{"compound": "BaBiO(BO3)", "space_group": "Pnma", "method": "the Bethe-Salpeter equation for an X-ray absorption spectrum (on r2SCAN's bands)", "remark": "at one of O's 3 sites", "σ_abs at the first O K-edge XAS peak (BSE) [Mb]": 1.36}
{"compound": "ThTa2O7", "space_group": "Imma", "method": "the Bethe-Salpeter equation for an X-ray absorption spectrum (on r2SCAN's bands)", "remark": "at one of O's 4 sites", "σ_abs at the first O K-edge XAS peak (BSE) [Mb]": 1.83}
{"compound": "zircon-type CaCrO4", "method": "the Bethe-Salpeter equation for an X-ray absorption spectrum (on r2SCAN's bands)", "σ_abs at the first O K-edge XAS peak (BSE) [Mb]": 2.52}
{"compound": "Pr3O4Br", "space_group": "Cmcm", "system": "element: O, site: O2", "method": "the Bethe-Salpeter equation for an X-ray absorption spectrum (on r2SCAN's bands)", "remark": "at one of O's 3 sites", "σ_abs at the first O K-edge XAS peak (BSE) [Mb]": 2.56}